Calculations on NaCaLaI6 [No. 149] with PET-OMat-S+D3(BJ) (machine-learned potential) yield an arithmetic mean of the Voigt and Reuss shear moduli of 7.83 GPa, a Young's modulus (Voigt–Reuss–Hill average) of 20.82 GPa, a stiffness matrix element C11 of 28.51 GPa, a stiffness matrix element C12 of 15.08 GPa, a stiffness matrix element C13 of 16.95 GPa and a stiffness matrix element C33 of 28.27 GPa.